Computed values

crystal & symmetry & system & theory & remark & surface energy per unit area [J/m^2] \\
\hline
Ag2 Ge1 Hg1 S1 Se3 & Cm & (010) slab, film 8.3 angstroms in thickness & HSE06 hybrid DFT & - & 0.2 \\
Cd4 S1 Te4 Zn1 & Imm2 & (100) slab, film 6.7 angstroms in thickness & r2SCAN meta-GGA & doubtful: it includes the strain energy of another functional's geometry & 0.3 \\